Simulation summary

Q: What does r2SCAN give for a (10-10)-oriented LuIrSn surface (space group P-62m) (12.9 Å film)?
A: The surface energy is 1.5 J m-2.

Task: estimate the rSCAN result for a neutral Mo vacancy in V2Mo2Al3 (space group R-3m) (28-atom cell).
Answer: D(E) averaged from about 0.4 eV below to about 0.4 eV above EF 0.586 states/eV per atom